Simulation summary

rhombohedral ZnInSbTe (space group R3m) / DFT-HSE06 / calculated bandgap energy 1.0 eV